crystal; system; theory; remark; result
dissociation of adsorbed H2O2 into 2 adsorbed OH on Ir(111) at a Cp precoverage of 1.9 nm⁻²; slab area 1.61 × 10⁻¹⁴ cm² per cell; RPBE//rev-vdW-DF2; "the layer has a lower arrangement that the search missed; the reactant is unbound in this method, so this means little; the top lies below the separated reactants or products"; activation barrier from the adsorbed reactant -0.07 eV
the reaction Ni(iPr-dad)2* → Ni(CH3CH(CH3)NCHCHNC(CH3)CH3)(iPr-dad)* + H* on Ni/Si-terminated NiSi(111) precovered with 2.6 Si per nm²; 1.54 nm² cell, iPr-dad: 1,4-diisopropyl-1,4-diazabutadiene; rev-vdW-DF2; "this method missed its lab check on clean surfaces' barriers; DFT didn't follow the whole path"; "activation barrier from the adsorbed reactant 0.55 eV; energy of the transition state relative to the gas-phase reactant -1.24 eV"
the reaction CH3N(CH2)CH3* → CH3N(CH2)CH2* + H* on Al/Cu-terminated θ-CuAl2(101); -; r2SCAN+rVV10//rev-vdW-DF2; the same calculation in rev-vdW-DF2 missed its lab check; activation barrier from the adsorbed reactant 1.12 eV
O2* dissociation to 2 O* on Rh(111) + 1.9 MeCp/nm²; slab area 1.57 × 10⁻¹⁴ cm² per cell; optB88-vdW//rev-vdW-DF2; the same calculation in rev-vdW-DF2 missed its lab check on clean surfaces' barriers; "activation barrier from the adsorbed reactant 0.05 eV; reverse activation barrier from the separately adsorbed products 2.54 eV"
reaction Co(acac)2* → Co(acac)* + acac* on Si-terminated CoSi2(111) precovered with 4.7 I per nm²; 1.49 nm² cell, acac: acetylacetonate; rev-vdW-DF2; "this method missed its lab check on clean surfaces' barriers; getting through the layer probably has a higher barrier"; "activation barrier from the adsorbed reactant 0.14 eV; energy of the transition state relative to the gas-phase reactant -0.74 eV"
the reaction SiI2OH* → SiI2* + OH* on Mo/Si-terminated tetragonal MoSi2(110); -; optB88-vdW//rev-vdW-DF2; the same calculation in rev-vdW-DF2 missed its lab check; activation barrier from the adsorbed reactant 1.05 eV
reaction Mo((CH3)3CN)2(N(CH3)2)2* → Mo(CH3C(CH2)(CH3)N)((CH3)3CN)(N(CH3)2)2* + H* on Mo(110) precovered with 2.3 (CH3)3CN per nm²; slab area 1.75 × 10⁻¹⁴ cm² per cell; RPBE//rev-vdW-DF2; the reactant is unbound in this method, so this means little; activation barrier from the adsorbed reactant 1.13 eV
loss of one H atom from adsorbed CH3OH to the Al/Ru-terminated RuAl(110) surface, leaving CH2OH* and H*; -; r2SCAN+rVV10//rev-vdW-DF2; "the same calculation in rev-vdW-DF2 missed its lab check; the slab's lower magnetic state isn't used"; "activation barrier from the adsorbed reactant 0.62 eV; energy of the transition state relative to the gas-phase reactant -0.20 eV"
the reaction Ru(tmm)(CO)3* → Ru(CH2C(CH)CH2)(CO)3* + H* on Ru(10-15) precovered with 11.8 H per nm²; 1.69 nm² cell, tmm: trimethylenemethane; rev-vdW-DF2; "this method missed its lab check on clean surfaces' barriers; a ligand is bound by another atom than usual"; activation barrier from the adsorbed reactant 1.07 eV
reaction AlH2(iPr-amd)* → AlH2* + iPr-amd* on Co(0001); iPr-amd: N,N'-diisopropylacetamidinate; optB88-vdW//rev-vdW-DF2; "the same calculation in rev-vdW-DF2 missed its lab check; only an estimate, as no saddle converged; a reactant or product has no intact minimum; further bonds break past the saddle"; "activation barrier from the adsorbed reactant 1.51 eV; energy of the transition state relative to the gas-phase reactant -0.64 eV"
the reaction CH3CHO* → CH3CO* + H* on Al-terminated NiAl(100); -; rev-vdW-DF2; this method missed its lab check; "activation barrier from the adsorbed reactant 0.60 eV; energy of the transition state relative to the gas-phase reactant -1.87 eV"
step Ti(CH2)(CH3)* → Ti(CH3)* + CH2* on the (131) surface of C54-TiSi2 (a < b < c) with Si/Ti termination; -; optB88-vdW//rev-vdW-DF2; "the same calculation in rev-vdW-DF2 missed its lab check; the saddle has no imaginary mode on a rigid slab"; activation barrier from the adsorbed reactant 0.61 eV